Within PBE+D3(BJ), MoSTe (P-3m1) is found to have a calculated gap between filled and empty levels of 0.034 eV.
The point defect Al(Ga) (3-fold site) in Ga2CS (Cm) (ε_biaxial = +3.6%, strain plane (10-10) in the ordered-cell basis, doping level 1/16) was studied in DFT (PBEsol), where its calculated gap between filled and empty levels equals 0.875 eV.
Within DFT (PBEsol), the neutral point defect V(O) (site 1 of 2) in sodium bismuth niobium oxide Na2BiNbO6 (R3) (periodic cell with 30 atoms) is found to have a calculated gap between filled and empty levels of 0.915 eV.
HfSn3S7Se (Pm) was studied in DFT-LDA, where its calculated gap between filled and empty levels equals 0.062 eV.
Within DFT-LDA, the point defect In(Sn) (next to 1 Ge and 3 Si) in Sn2Ge5Si (P3m1) (12.5% In doping) is found to have a calculated gap between filled and empty levels of 0.000 eV.
The neutral point defect V(N) in B2NP (R3m) (periodic cell with 28 atoms) was studied in GFN1-xTB (tight binding), where its calculated gap between filled and empty levels equals 0.000 eV.
The point defect Te(Cl) in scandium chloride (ScCl3) (R-3) (1-in-24 doping, with +1.5% equibiaxial strain parallel to (0001)) was studied in r²SCANh, where its calculated gap between filled and empty levels equals 1.913 eV, its net spin moment of the cell equals 1 μB and its largest spin moment on one atom equals 0.482 μB.
The neutral point defect V(Te) (site 2 of 3) in Mg7SeTe6 (R-3m) (periodic cell with 42 atoms) was studied in DFT (PBE), where its calculated gap between filled and empty levels equals 0.000 eV.
Within DFT (PBEsol), the neutral point defect V(Si) (site 1 of 2) in Ge7Si3 (Cm) (periodic cell with 30 atoms) is found to have a calculated gap between filled and empty levels of 0.000 eV.
Within DFT (PBEsol), the neutral point defect V(Pb) in lead iron tantalate (Pb2FeTaO6) (Fm-3m) (periodic cell with 40 atoms) (remark: not the ground state; doubtful: the cell isn't fully relaxed) is found to have a calculated gap between filled and empty levels of 0.000 eV.
The neutral point defect Ti(Zn) in B2 TiZn (periodic cell with 32 atoms) was studied in DFT (PBEsol) (remark: doubtful: the moment doesn't fit the electron count, so bands are partly filled on this k-mesh), where its calculated gap between filled and empty levels equals 0.000 eV.
As substituting for Te (site 3 of 7) in Mo4SeTe7 (P3m1) (1 in 21) was studied in r²SCAN+rVV10, where its calculated gap between filled and empty levels equals 0.000 eV.
Within WC, the point defect P(Si) (site 3 of 4) in tin silicide SnSi7 (P-4m2) (1 out of 28) is found to have a calculated gap between filled and empty levels of 0.000 eV.
Within DFT-LDA, the point defect Pb(In) in tetragonal thallium indium ditelluride (I4/mcm) (25% Pb doping) is found to have a calculated gap between filled and empty levels of 0.000 eV.
Ga3Al2NP4 (R3m) was studied in DFT (PBEsol), where its calculated gap between filled and empty levels equals 0.000 eV.
Sb substituting for S (site 2 of 3) in Mo2S3Se (P3m1) (16.7% Sb) was studied in PBE+D3(BJ), where its calculated gap between filled and empty levels equals 0.000 eV.
The point defect Mo(Ta) in tantalum niobium nitride TaNbN2 (Cmc21) (1 out of 8) was studied in r2SCAN meta-GGA, where its calculated gap between filled and empty levels equals 0.000 eV.
The neutral point defect H(i) in GeSiC2 (P3m1) (periodic cell with 36 atoms) was studied in HSE06@PBE (remark: doubtful), where its calculated gap between filled and empty levels equals 0.812 eV.
Within DFT (PBE), Fe substituting for Al in In2AlPAs2 (Cm) (25% Fe) (remark: doubtful: the moment doesn't fit the electron count, so bands are partly filled on this k-mesh) is found to have a calculated gap between filled and empty levels of 0.000 eV.
Within PBE+D3(BJ), the point defect As(Se) (site 4 of 7) in Ga8Se7S (P3m1) (14.3% As doping) is found to have a calculated gap between filled and empty levels of 0.000 eV.
Within r2SCAN meta-GGA, a neutral Si interstitial in Ga2SiO5 (Pnma) (32-atom cell) is found to have a calculated gap between filled and empty levels of 1.252 eV.
Within PBE+D3, Zn substituting for In (next to 3 As and 1 Sb) in In2AsSb (P3m1) (25% Zn) is found to have a calculated gap between filled and empty levels of 0.000 eV.
The neutral point defect Sb(Te) (site 7 of 7) in GeBiSb3Te7 (P3m1) (periodic cell with 36 atoms) was studied in DFT (PBE), where its calculated gap between filled and empty levels equals 0.000 eV.
Within DFT (PBEsol), Cu2In2S3Se (C2) is found to have a calculated gap between filled and empty levels of 0.024 eV.
Within PBE0, Hg substituting for Ga in β-GaS (P63/mmc) (6.25% Hg) is found to have a calculated gap between filled and empty levels of 0.000 eV.
Within rev-vdW-DF2, the point defect Bi(W) in tungsten molybdenum sulfide WMoS4 (P-6m2) (1 out of 4) is found to have a calculated gap between filled and empty levels of 0.000 eV.
A neutral As vacancy (site 2 of 2) in Ga3PAs2 (P3m1) (24-atom cell) was studied in PBEsol0 (remark: doubtful: the step to a band edge, which was taken from another method's bands, may not hold here), where its calculated gap between filled and empty levels equals 0.000 eV.
Ga3PSb2 (P3m1) was studied in HSE06 hybrid DFT (remark: doubtful: the step to a band edge, which was taken from another method's bands, may not hold here), where its calculated gap between filled and empty levels equals 0.000 eV.
The point defect Bi(Sn) (site 3 of 3) in SnSiGe2 (P3m1) (1 out of 9) was studied in revTPSS, where its calculated gap between filled and empty levels equals 0.000 eV.
The neutral point defect In(Cu) in delafossite copper indium oxide (R-3m) (periodic cell with 28 atoms) was studied in revPBE+D3(BJ), where its calculated gap between filled and empty levels equals 0.160 eV.
Within rVV10, the point defect Cl(S) (next to 3 Sn) in tin molybdenum sulfide SnMoS4 (P-6m2) (25% Cl doping) is found to have a calculated gap between filled and empty levels of 0.000 eV.
Within AM05, a neutral Zn interstitial in SrZn2P2 (P-3m1) (30-atom cell) is found to have a calculated gap between filled and empty levels of 0.000 eV.